DFT results

With DFT-r2SCAN, we obtain for RuO2 (space group P42/mnm) (rutile-type structure, in shear on (110) along [001], other stresses relaxed) (remark: run without spin, though a magnetic state lies lower at the highest stress; past the first instability in r2SCAN) a separation of the ruthenium–oxygen neighbours most extended by the load when sheared to 28% strain of 2.090 Å and a separation of the ruthenium–oxygen neighbours most extended by the load when sheared to 28.9% strain of 2.102 Å.